crystal, space group, system, functional, remark, electronic DOS in a window of about ±0.2 eV centered on the Fermi energy [states/eV per atom]
L10 CuNi, P4/mmm, "(110) surface, 8.7 Å film", DFT-PBEsol, doubtful, 1.480